Formula; Space group; Case; Theory; Result
L12 CrNi₃; Pm3̄m, No. 221; +1% axial strain in the [001] direction; MEAM (force field); "E_strain 0.431 meV/atom; σ_uniaxial (tensile > 0) 1.258 GPa"
SiO2; C2; -0.8% biaxial strain in the (010) plane; r²SCAN; "E_strain 0.487 meV/atom; average of the two in-plane principal stresses (tension taken as positive) -0.671 GPa"
M'-YTaO4; P2/c; -2% biaxial strain in the (100) plane; CHGNet 0.3.0 (machine-learned potential); "E_strain 6.561 meV/atom; average of the two in-plane principal stresses (tension taken as positive) -4.173 GPa"
K₄HClBr₂; P2/m, No. 10; (001) plane strained biaxially by +2.25%; PET-MAD-S 1.6 (machine-learned potential); "E_strain 2.451 meV/atom; average of the two in-plane principal stresses (tension taken as positive) 0.509 GPa"
Sr₂Mg₃O₅; Immm, No. 71; +0.8% axial strain in the [001] direction; rVV10; "E_strain 0.405 meV/atom; σ_uniaxial (tensile > 0) 1.397 GPa"
Al2CO; R-3m; +1% biaxial strain in the (11-20) plane; r²SCAN; "E_strain 2.685 meV/atom; average of the two in-plane principal stresses (tension taken as positive) 4.265 GPa"
PtAu₂; C2/m, No. 12; +2.4% [100] uniaxial strain, lateral dimensions fixed; EAM (force field); "E_strain 7.484 meV/atom; σ_uniaxial (tensile > 0) 5.475 GPa"
Na₃HF₂; Immm, No. 71; +1.6% [001] uniaxial strain, lateral dimensions fixed; r²SCAN; "E_strain 0.773 meV/atom; σ_uniaxial (tensile > 0) 1.215 GPa"